Simulation summary

We ran binary-encounter-Bethe (BEB) theory on Hartree-Fock orbitals with an ωB97M-V threshold on gaseous HfMe (name: methylhafnium) (remark: not checked against measurements; its ionization threshold is unsure) and found that its Maxwellian electron-impact ionization rate coefficient at Te = 2 eV is 2.4e-15 m³/s, its Maxwellian electron-impact ionization rate coefficient at Te = 3 eV is 1e-14 m³/s and its Maxwellian electron-impact ionization rate coefficient at Te = 5 eV is 3.6e-14 m³/s.

When the surface step SiI3N(C(CH3)(NCH(CH3)2))(CH(CH3)2)* → SiI3* + iPr-amd* on Ni/Si-terminated NiSi (010) (cell setting b < a < c) (iPr-amd: N,N'-diisopropylacetamidinate) is calculated with harmonic transition-state theory on r²SCAN+rVV10//rev-vdW-DF2 (remark: the same calculation in rev-vdW-DF2 missed its lab check on barriers; the surface itself rearranges; a lower path, on which other bonds change too, may exist; only an estimate, as no saddle converged; further bonds break past the saddle), the log10 of the probability of reaction per surface impingement from the gas at 300 °C is -2.6.

When a substrate-free ZrO2 film with a thickness of 8 cation layers, cut parallel to the (011) plane of the polar Pca21 crystal (polar axis c, with 1 × (O replaced by 2 Cl) on each face per 38 Å² cell, faces named by its polarization as cut) is calculated with LDA on r²SCAN+rVV10 geometries (remark: not checked against measurements; the film left that phase as it relaxed, and what it became depends on the search; the bare film is only metastable), the E(products) − E(reactants) per O replaced by 2 Cl when the clean slab reacts with HCl and liberates H2O is -2.690 eV.

When a near-interface Ga dangling bond with three N back-bonds at HfO2/GaN(0001) (0.7 Å into the GaN from interface 1, the Ga face, (0001), of GaN against HfO2, total charge 0, reaction: Ga• + H2O → Ga-OH + H) is calculated with LC-ωPBE (remark: one path at one site in one model; the end was held apart, and is no minimum; the released atom ends up bonded, not free; a doubtful saddle; no saddle lies above both ends; the climb out of an intermediate well exceeds this barrier; more than one step, with one saddle converged; not checked against measurements), the back-reaction barrier, Eb,rev is 0.00 eV.

When a single F atom on free-standing graphene with a divacancy whose 4 edge carbons are substituted by O is calculated with HSE06-D3(BJ) on r²SCAN+rVV10 geometries (remark: r2SCAN+rVV10 missed the one such barrier measured; partly strain, at r2SCAN+rVV10's lattice constant), the transition-state energy ETS for penetration (isolated-atom reference) is 1.88 eV, the saddle-point energy for passage through the sheet, referenced to ½ F2 is 2.63 eV and the energy relative to an adatom on the pristine sheet, at the transition state for passing through is 3.12 eV.

When an Ag–N defect pair (Ag_Zn–N_O) in wurtzite ZnO (charge +2, spin 1, about Cs symmetry, nucleus: O with 4 Zn at 1.91 to 2.06 Å, 4.68 Å from the atom with the most spin) is calculated with HSE06 hybrid DFT (remark: the sign means little, as η is near 1), the ¹⁷O quadrupole coupling constant is 1.32 MHz and the asymmetry parameter η is 0.97.

When a Be–vacancy defect pair (Be_Ga–Va_As) in zinc-blende GaAs (charge +2, C3v symmetry) is calculated with RPBE at r²SCAN's lattice, the average distance between the defect Be and its 3 neighbouring As atoms in a supercell of 64 lattice sites sampled at a single k-point is 2.193 Å.

When a Cl–Sc defect pair (Cl_C–Sc_Si) in 4H-SiC (4H polytype, charge -1, spin 1/2, on the hexagonal site of C and the quasi-cubic site of Si, about C1 symmetry, nucleus: C with 4 Si at 1.84 to 1.90 Å, 1.84 Å from the atom with the most spin) is calculated with r²SCAN on HSE06 geometries (remark: in a test radical the isotropic part was over 25% off the all-electron value), the isotropic ¹³C hyperfine coupling constant is 34.6 MHz and the dipolar part of the ¹³C hyperfine interaction, (A∥ − A_iso)/2 is 1.99 MHz.

We ran r²SCAN+rVV10//rev-vdW-DF2 on the reaction Hf(CH2)(CH3)Cp2* → Hf(CH3)Cp2* + CH2* on Hf/N-terminated HfN(100) (remark: the same calculation in rev-vdW-DF2 missed its lab check) and found that its intrinsic activation energy of the surface step, from the adsorbed reactant is 1.05 eV.

When Co at an interstitial site in Si-I (charge 0, spin 1/2, about D3d symmetry, nucleus: Si with 4 Si at 2.33 to 2.36 Å, 4.49 Å from the atom with the most spin, mean of 6 alike) is calculated with DD-PBE0 on HSE06 geometries (remark: not HSE06's ground state; the isotropic part lacks core polarization), the ²⁹Si isotropic hyperfine coupling constant is -1.18 MHz and the ²⁹Si anisotropic hyperfine parameter b (with A∥ = a + 2b) is -0.35 MHz.

When the reaction Ge-H* + WF6 → Ge-WF5* + HF (ligand exchange on a hydrogen-ended surface) on Ge(111), with one H on each top Ge atom (1.25 nm² cell) is calculated with transition-state theory on rev-vdW-DF2//r²SCAN+rVV10 (remark: not checked against measurements), the log10 r (r in s⁻¹ per free site), from the gas phase at 1 Torr and 100 °C is -17.5, the log10 r (r in s⁻¹ per free site), from the gas phase at 1 Torr and 200 °C is -13.4, the log10 r (r in s⁻¹ per free site), from the gas phase at 1 Torr and 300 °C is -10.8, the log10 r (r in s⁻¹ per free site), from the gas phase at 1 Torr and 400 °C is -8.9, the log10[k(100 °C)/s⁻¹], starting from the adsorbed state is -10.2 and the log10[k(200 °C)/s⁻¹], starting from the adsorbed state is -5.6.

We ran HSE06 hybrid DFT on a La–Y defect pair (La_Hf–Y_Hf) in monoclinic HfO2 (P2_1/c) (charge -1, spin 1/2, about C1 symmetry, nucleus: Hf with 7 O at 2.03 to 2.30 Å, 4.0 Å from the atom with the most spin) (remark: this charge is never the stable one; the isotropic part lacks core polarization) and found that its isotropic hyperfine coupling constant of ¹⁷⁷Hf is 7.58 MHz and its ¹⁷⁷Hf anisotropic hyperfine parameter b (A∥ = a + 2b) is 3.33 MHz.

When the reaction NH3* → NH2* + H* on Ir(211) precovered with 1.6 (MeCp) per nm² (1.82 nm² cell) is calculated with optB88-vdW//rev-vdW-DF2 (remark: the same calculation in rev-vdW-DF2 missed its lab check on clean surfaces' barriers; the clean surface's cell may differ in width), the ΔETS relative to the clean surface (gas-phase reference for both) is 0.27 eV.

When atomic Cl on the Si-terminated TaSi2(10-12) surface (1.0 Cl atoms/nm², most stable site) is calculated with r²SCAN+rVV10 on rescaled rev-vdW-DF2 geometries (remark: the same calculation in rev-vdW-DF2 missed its lab check on pure metals; a host atom moved far off its site), the adsorption energy of Cl referenced to gaseous HCl minus ½ H2, negative if exothermic is -1.32 eV.

We ran PBEsol on HSE06 geometries on a F–Sr defect pair (F_O–Sr_Hf) in ordered Hf0.5Zr0.5O2 (Pc) (polar orthorhombic phase, Hf and Zr in alternate (001) planes, charge 0, spin 1/2, on the O site with 2 Hf and 1 Zr at a mean 2.11 Å, about C1 symmetry, nucleus: Hf with 7 O at 2.09 to 2.19 Å, 2.12 Å from the atom with the most spin) (remark: this charge is never the stable one; the defect's images may have set the spin's place; the isotropic part lacks core polarization) and found that its isotropic hyperfine coupling constant of ¹⁷⁷Hf is -12.9 MHz and its ¹⁷⁷Hf anisotropic hyperfine parameter b (A∥ = a + 2b) is -0.33 MHz.

We ran DD-r²SCAN on a Hf–Zr defect pair (Hf_Si–Zr_Si) in alpha-quartz SiO2 (in its lowest form at each charge) (remark: the pair may not be bound; depends on the cell's size; not checked against measurements) and found that its linear pressure coefficient of ε(+1/0) − E_VBM is 135 meV/GPa and its pressure coefficient of the energy separation from the (+1/0) level up to the CBM is -6 meV/GPa.

We ran r2SCAN meta-GGA on an In atom (bonded to 5 O; 3.40 Å from the defect) at an O vacancy with one H 3.0 Å away (charge -1; as H on metal; the missing O was bonded to 3 Ga; the metals nearest to the vacant site are Ga at 1.4 Å, Ga at 1.7 Å, Ga at 2.2 Å, Ga at 3.5 Å and Ga at 3.5 Å) in amorphous In-Ga oxide (In:Ga = 1:5) (remark: such values missed their lab check, which had only other elements; a learned potential made the glass; metals trap two of the electrons, and in HSE06 such forms are almost never as stable as charge +1; includes a lasting rearrangement of the glass) and found that its ¹¹⁵In nuclear quadrupole coupling constant (C_Q) is 158 MHz and its electric field gradient asymmetry parameter is 0.81.

When polar orthorhombic (Pca21) Hf0.5Zr0.5O2 with Er on 6.25% of the cation sites and compensating vacancies on 1.56% of the O sites (clamped to the polar phase's (111) plane at 0% biaxial strain, in its own lowest orientation, one quasi-random Hf15Zr15Er2O63 cell) is calculated with r²SCAN+rVV10, the effective coordination number (ECN) of O is 3.4 and the average bond length of O is 2.140 Å.

We ran r2SCAN meta-GGA on Rh on Ga's site in zinc-blende GaP (F-43m) (net spin 0 μB at charge +2 and 1 μB at charge +1) (remark: one charge would lose its carrier to a band; such values missed their lab check) and found that its reorganization energy in charge state +2, from the optimized geometry of charge state +1 is 0.15 eV, its Huang–Rhys factor S for relaxation in charge state +2 from the geometry of charge state +1 is 7.9, its effective phonon energy ħΩ in charge state +2, along the +2/+1 configuration coordinate is 17 meV, its reorganization energy in charge state +1, from the optimized geometry of charge state +2 is 0.16 eV, its Huang–Rhys factor S for relaxation in charge state +1 from the geometry of charge state +2 is 8.3 and its effective phonon energy ħΩ in charge state +1, along the +2/+1 configuration coordinate is 18 meV.

We ran r²SCAN-D4/SMD//B3LYP-D4 on the Si–N bond-breaking reaction between H2PO4⁻ and a cluster mimicking silicon nitride (Si(NHSiH3)2(NH2)-NH2) under aqueous conditions (3 further explicit waters, etchant at 1 mol/L, associative path) (remark: this method missed its lab check; ωB97M-V's Si-N barriers are far below those from measured etch rates) and found that its Gibbs free energy barrier at 25 °C (largest rise from the reactants or any preceding minimum) is 31.0 kJ mol⁻¹ and its log₁₀(k_TST/s⁻¹) per bond (25 °C, [etchant] = 1 M) is 7.4.

When SiH3Cl* → SiH2Cl* + H* on a CoSi(100) slab (Co/Si-terminated) with a preadsorbed Cp coverage of 1.9 nm⁻² (1.56 nm² cell) is calculated with harmonic transition-state theory on RPBE//rev-vdW-DF2, the base-10 logarithm of the per-site reverse rate constant in s⁻¹ at 300 °C and unit coverages is 8.4 and the log10 of the unblocked reaction probability per gas-surface encounter at 300 °C (no blocking by the layer) is -0.5.

When an O atom (bonded to 2 Ga and 1 Zn; to 3 Ga without the defect; 3.43 Å from the defect) at interstitial H (charge -1; as a hydroxyl; nearest metals Ga at 2.4 Å, Zn at 2.5 Å, Zn at 2.5 Å, Ga at 2.6 Å and Ga at 2.7 Å) in amorphous GaZnO_x (Ga/Zn = 5/1) is calculated with r2SCAN meta-GGA (remark: such values missed their lab check; a learned potential made the glass; metals trap two of the electrons; includes a lasting rearrangement of the glass; the sign means little, as η is near 1), the ¹⁷O quadrupole coupling constant (C_Q) is 2.85 MHz and the electric field gradient asymmetry parameter is 0.99.

When a Ge dangling bond with mixed back-bonding (two Si, one Ge) near SiO2-covered relaxed Si0.25Ge0.75(001) (0.9 Å into the Si0.25Ge0.75 from interface 1, total charge 0, reaction: Ge• + H2 → Ge-H + H) is calculated with r²SCAN+rVV10 (remark: one path at one site in one model; the same calculation in HSE06 missed its lab check), the reaction energy for infinitely separated reactants and products is 1.35 eV.

When an O atom (bonded to 3 In and 1 Ga; 2.38 Å from the defect) at interstitial H (charge -1; as H on metal; nearest metals In at 1.9 Å, In at 2.0 Å, In at 2.3 Å, Ga at 3.2 Å and In at 3.3 Å) in amorphous InGaO_x (In/Ga = 2/1) is calculated with HSE06 on r²SCAN geometries (remark: such values missed their lab check; a learned potential made the glass; usually not the lowest form at this charge), the ¹⁷O quadrupole coupling constant (C_Q) is 2.92 MHz.